Computed values

Calculations on rhombohedral InAl3AsSb3 (R3m, no. 160) with SCAN yield an electron effective mass m* of 0.15 m_0.